Formula; Case; Functional; Remark; Result
amorphous In-Ga-Zn oxide (In:Ga:Zn = 2:1:3); "Zn atom (bonded to 4 O; 2.63 Å from the defect) at an O vacancy (charge 0; the missing O was bonded to 2 In and 1 Zn; nearest metals In at 2.0 Å, Zn at 2.3 Å, In at 2.6 Å, Zn at 2.6 Å and In at 3.0 Å)"; r2SCAN; "such values missed their lab check; a learned potential made the glass; it may ionize in a larger cell"; "⁶⁷Zn NQCC (C_Q) 16.9 MHz; ηQ 0.08"
amorphous In-Ga-Zn oxide (In:Ga:Zn = 1:1:2); "Zn atom (bonded to 4 O; 4.00 Å from the defect) at an O vacancy holding two H (charge +2; as one H on metal and a hydroxyl; the missing O was bonded to 2 In and 2 Zn; nearest metals Zn at 1.9 Å, In at 2.2 Å, In at 2.5 Å, Zn at 2.6 Å and Ga at 3.3 Å)"; LAK on r²SCAN geometries; "such values missed their lab check; a learned potential made the glass"; ⁶⁷Zn NQCC (C_Q) 46.4 MHz
a-InGaZnO (In:Ga:Zn = 1:2:1); Zn atom (bonded to 5 O at 1.98 to 2.16 Å), sample 5, generated by quenching, no defect introduced; HSE06 on r²SCAN geometries; "such values missed their lab check; a learned potential made the glass"; ⁶⁷Zn NQCC (C_Q) -13.4 MHz
a-InZnO (In:Zn = 1:3); "Zn atom (bonded to 4 O; 2.63 Å from the defect) at two interstitial H from a split H2 (charge 0; as one H on metal and a hydroxyl; the metals nearest to either H are Zn at 1.6 Å, Zn at 2.3 Å, Zn at 2.4 Å, Zn at 2.4 Å and Zn at 2.6 Å)"; LAK on r²SCAN geometries; "such values missed their lab check; a learned potential made the glass"; ⁶⁷Zn NQCC (C_Q) -14.4 MHz